Computed values

At the BEEF-vdW on rev-vdW-DF2 geometries level, an ordered monolayer of the sulfonic acid C12H26O3S (R-SO3H → RSO3* + H*, R = dodecyl, H* on a surface anion) on bare hexagonal La2O3(0001) (remark: not checked against measurements; a small difference, which magnifies errors; at one density or more, includes a rearrangement of the surface) shows an energy change per molecule added on taking the packing density from 2.99 to 3.74 per nm² (negative if energy is released) of -4.5 eV and an energy change per molecule added on taking the packing density from 3.74 to 4.99 per nm² (negative if energy is released) of 4.3 eV. At the rev-vdW-DF2 level, an ordered monolayer of the carboxylic acid C12H22O2 (R-COOH → RCOO* + ½ H2, R = undec-10-enyl) on bare Au(111) surface (remark: not checked against measurements; without the herringbone reconstruction; a small difference, which magnifies errors) shows an energy change per molecule added on taking the packing density from 3.92 to 4.58 per nm² (negative if energy is released) of -0.5 eV and an energy change per molecule added on taking the packing density from 4.58 to 5.49 per nm² (negative if energy is released) of -1.0 eV. According to r2SCAN+rVV10 on rev-vdW-DF2 geometries, an ordered monolayer of the alcohol C10H5F17O (R-OH → RO* + H*, R = 1H,1H,2H,2H-perfluorodecyl, H* on a surface anion) on bare (1-102) surface of α-Al2O3 (remark: not checked against measurements; a small difference, which magnifies errors) has an energy change per molecule added on taking the packing density from 2.05 to 2.74 per nm² (negative if energy is released) of -1.6 eV and an energy change per molecule added on taking the packing density from 2.74 to 3.08 per nm² (negative if energy is released) of -3.2 eV. At the rev-vdW-DF2 level, an ordered monolayer of the sulfonic acid C12H26O3S (R-SO3H → RSO3* + ½ H2, R = dodecyl) on bare Ni(111) surface (remark: not checked against measurements; a small difference, which magnifies errors) shows an energy change per molecule added on taking the packing density from 3.21 to 3.85 per nm² (negative if energy is released) of -1.5 eV and an energy change per molecule added on taking the packing density from 3.85 to 4.81 per nm² (negative if energy is released) of -2.4 eV. According to BEEF-vdW on rev-vdW-DF2 geometries, an ordered monolayer of the thiol C7H8S (R-SH → RS* + ½ H2, R = benzyl) on bare Ir(111) surface (remark: not checked against measurements; a thicker slab probably binds a little more strongly; a small difference, which magnifies errors) has an energy change per molecule added on taking the packing density from 3.93 to 4.49 per nm² (negative if energy is released) of -0.5 eV and an energy change per molecule added on taking the packing density from 4.49 to 5.24 per nm² (negative if energy is released) of -0.2 eV. At the BEEF-vdW on rev-vdW-DF2 geometries level, an ordered monolayer of the carboxylic acid C12H22O2 (R-COOH → RCOO* + ½ H2, R = undec-10-enyl) on bare W(110) (remark: not checked against measurements; a small difference, which magnifies errors; at one density or more, a carboxylate has bent over, and binds through its carbon too) shows an energy change per molecule added on taking the packing density from 3.54 to 4.04 per nm² (negative if energy is released) of -3.0 eV and an energy change per molecule added on taking the packing density from 4.04 to 4.72 per nm² (negative if energy is released) of -1.2 eV. According to rev-vdW-DF2, an ordered monolayer of the phosphonic acid C4H11O3P (R-PO(OH)2 → RPO3H* + ½ H2, R = butyl) on bare Nb(110) surface (remark: not checked against measurements; a small difference, which magnifies errors) has an energy change per molecule added on taking the packing density from 3.72 to 4.34 per nm² (negative if energy is released) of -3.2 eV and an energy change per molecule added on taking the packing density from 4.34 to 5.21 per nm² (negative if energy is released) of -2.5 eV. According to BEEF-vdW on rev-vdW-DF2 geometries, an ordered monolayer of the carboxylic acid C12H25NO2 (R-COOH → RCOO* + ½ H2, R = 11-aminoundecyl) on bare Ru(0001) (remark: not checked against measurements; a small difference, which magnifies errors) has an energy change per molecule added on taking the packing density from 3.97 to 4.54 per nm² (negative if energy is released) of -0.8 eV and an energy change per molecule added on taking the packing density from 4.54 to 5.29 per nm² (negative if energy is released) of -2.9 eV. At the rev-vdW-DF2 level, an ordered monolayer of the phosphonic acid C6H7O3P (R-PO(OH)2 → RPO3H* + H*, R = phenyl, H* on a surface anion) on bare MgO(100) (remark: not checked against measurements; a small difference, which magnifies errors; at one density or more, protons moved, so the layer isn't quite the equation's product; at one density or more, the molecules pull a cation off the surface, and may etch it) shows an energy change per molecule added on taking the packing density from 3.25 to 3.79 per nm² (negative if energy is released) of -4.8 eV and an energy change per molecule added on taking the packing density from 3.79 to 4.55 per nm² (negative if energy is released) of -3.1 eV. At the rev-vdW-DF2 level, an ordered monolayer of the thiol C7H8S (R-SH → RS* + H*, R = benzyl, H* on a surface anion) on rutile SnO2, clean (110) surface (remark: not checked against measurements; sensitive to the slab's thickness; a small difference, which magnifies errors) shows an energy change per molecule added on taking the packing density from 2.33 to 3.11 per nm² (negative if energy is released) of -1.8 eV and an energy change per molecule added on taking the packing density from 3.11 to 4.66 per nm² (negative if energy is released) of -0.6 eV. According to r2SCAN+rVV10 on rev-vdW-DF2 geometries, an ordered monolayer of the phosphonic acid C12H27O3P (R-PO(OH)2 → RPO3H* + ½ H2, R = dodecyl) on bare Ag(111) (remark: not checked against measurements; a small difference, which magnifies errors) has an energy change per molecule added on taking the packing density from 3.47 to 3.97 per nm² (negative if energy is released) of -2.9 eV and an energy change per molecule added on taking the packing density from 3.97 to 4.63 per nm² (negative if energy is released) of -1.9 eV. According to rev-vdW-DF2, an ordered monolayer of the thiol C18H38S (R-SH → RS* + H*, R = octadecyl, H* on a surface anion) on bare (110) surface of RuO2 (remark: not checked against measurements; r2SCAN+rVV10's magnetism here may be an artefact; a small difference, which magnifies errors; at one density or more, without spin, though the layer may be magnetic) has an energy change per molecule added on taking the packing density from 2.55 to 3.40 per nm² (negative if energy is released) of -2.7 eV and an energy change per molecule added on taking the packing density from 3.40 to 5.10 per nm² (negative if energy is released) of -2.6 eV. At the optB88-vdW on rev-vdW-DF2 geometries level, an ordered monolayer of the carboxylic acid C13H10O2 (R-COOH → RCOO* + ½ H2, R = biphenyl-4-yl) on bare Al(111) (remark: not checked against measurements; a thicker slab binds a little more weakly; a small difference, which magnifies errors) shows an energy change per molecule added on taking the packing density from 3.63 to 4.15 per nm² (negative if energy is released) of -3.1 eV and an energy change per molecule added on taking the packing density from 4.15 to 4.84 per nm² (negative if energy is released) of -3.3 eV. At the r2SCAN+rVV10 on rev-vdW-DF2 geometries level, an ordered monolayer of the amine C8H19N (R-NH2 → RNH2*, R = octyl) on adsorbate-free wurtzite-structure ZnO(10-10) (remark: not checked against measurements; a small difference, which magnifies errors) shows an energy change per molecule added on taking the packing density from 2.98 to 3.98 per nm² (negative if energy is released) of -1.7 eV and an energy change per molecule added on taking the packing density from 3.98 to 4.47 per nm² (negative if energy is released) of -1.4 eV. At the optB88-vdW on rev-vdW-DF2 geometries level, an ordered monolayer of the aminosilane C11H19NSi (O-H* + R-SiMe2(NMe2) → O-SiMe2R* + HNMe2, R = benzyl) on (0001) plane of low quartz (α-SiO2) with a silanol number of 9.7 OH/nm² (all geminal) (remark: not checked against measurements; a small difference, which magnifies errors) shows an energy change per molecule added on taking the packing density from 1.95 to 2.44 per nm² (negative if energy is released) of -1.4 eV and an energy change per molecule added on taking the packing density from 2.44 to 3.25 per nm² (negative if energy is released) of 0.7 eV. According to rev-vdW-DF2, an ordered monolayer of the phosphonic acid C8H19O3P (R-PO(OH)2 → RPO3H* + H*, R = octyl, H* on a surface anion) on ZrO2(001) (monoclinic, clean surface) (remark: not checked against measurements; the surface may rebuild to a lower form; a small difference, which magnifies errors; at one density or more, protons moved, so the layer isn't quite the equation's product; at one density or more, includes a rearrangement of the surface) has an energy change per molecule added on taking the packing density from 2.48 to 3.73 per nm² (negative if energy is released) of -3.3 eV. At the r2SCAN+rVV10 on rev-vdW-DF2 geometries level, an ordered monolayer of the amine C10H6F17N (R-NH2 → RNH2*, R = 1H,1H,2H,2H-perfluorodecyl) on bare CoSi2(111), ending in a Si-Co-Si trilayer (remark: not checked against measurements; a small difference, which magnifies errors) shows an energy change per molecule added on taking the packing density from 2.34 to 2.73 per nm² (negative if energy is released) of -1.4 eV and an energy change per molecule added on taking the packing density from 2.73 to 3.28 per nm² (negative if energy is released) of -0.8 eV. At the BEEF-vdW on rev-vdW-DF2 geometries level, an ordered monolayer of the aminosilane C15H35NOSi (O-H* + R-SiMe2(NMe2) → O-SiMe2R* + HNMe2, R = 11-hydroxyundecyl) on 4H-SiC(0001), with one OH on each top Si atom (remark: not checked against measurements; on the hexagonally stacked one of this polytype's two terraces; a small difference, which magnifies errors) shows an energy change per molecule added on taking the packing density from 2.44 to 3.05 per nm² (negative if energy is released) of -1.1 eV. According to optB88-vdW on rev-vdW-DF2 geometries, an ordered monolayer of C6H6O (R-OH → RO* + ½ H2, R = phenyl) on bare (110) surface of NiAl (remark: not checked against measurements; a small difference, which magnifies errors) has an energy change per molecule added on taking the packing density from 3.46 to 4.33 per nm² (negative if energy is released) of -1.8 eV. At the rev-vdW-DF2 level, an ordered monolayer of the phosphonic acid C12H27O3P (R-PO(OH)2 → RPO3H* + ½ H2, R = dodecyl) on bare Re(0001) (remark: not checked against measurements; a small difference, which magnifies errors) shows an energy change per molecule added on taking the packing density from 3.81 to 4.36 per nm² (negative if energy is released) of -3.8 eV and an energy change per molecule added on taking the packing density from 4.36 to 5.08 per nm² (negative if energy is released) of -3.0 eV. According to BEEF-vdW on rev-vdW-DF2 geometries, an ordered monolayer of the phosphonic acid C6H7O3P (R-PO(OH)2 → RPO3H* + ½ H2, R = phenyl) on Ta-terminated (0001) face of θ-TaN (remark: not checked against measurements; the uncoated surface has a lower, rebuilt form; a small difference, which magnifies errors; at one density or more, not every molecule is bonded to the surface; at one density or more, a ring has leant over, and binds through its carbons; at one density or more, a proton has passed between the heads, so the equation gives their average form; at one density or more, a packing that reacted further is lower, so the layer may not last) has an energy change per molecule added on taking the packing density from 3.36 to 3.84 per nm² (negative if energy is released) of -4.5 eV. According to r2SCAN+rVV10 on rev-vdW-DF2 geometries, an ordered monolayer of the amine C8H19N (R-NH2 → RNH2*, R = octyl) on bare (10-10) surface of AlN (remark: not checked against measurements; a small difference, which magnifies errors; at one density or more, protons moved, so the layer isn't quite the equation's product) has an energy change per molecule added on taking the packing density from 2.59 to 3.24 per nm² (negative if energy is released) of -3.3 eV and an energy change per molecule added on taking the packing density from 3.24 to 4.32 per nm² (negative if energy is released) of -3.0 eV. At the BEEF-vdW on rev-vdW-DF2 geometries level, an ordered monolayer of the thiol C4H10S (R-SH → RS* + ½ H2, R = butyl) on bare Pd(111) surface (remark: not checked against measurements; r2SCAN+rVV10's magnetism here may be an artefact; a small difference, which magnifies errors) shows an energy change per molecule added on taking the packing density from 3.81 to 4.36 per nm² (negative if energy is released) of -0.5 eV and an energy change per molecule added on taking the packing density from 4.36 to 5.09 per nm² (negative if energy is released) of -0.7 eV. At the BEEF-vdW on rev-vdW-DF2 geometries level, an ordered monolayer of the thiol C6HF5S (R-SH → RS* + H*, R = pentafluorophenyl, H* on a surface anion) on HfO2(001) (monoclinic, clean surface) (remark: not checked against measurements; the surface may rebuild to a lower form; a small difference, which magnifies errors; at one density or more, includes a rearrangement of the surface) shows an energy change per molecule added on taking the packing density from 2.53 to 3.79 per nm² (negative if energy is released) of -0.4 eV.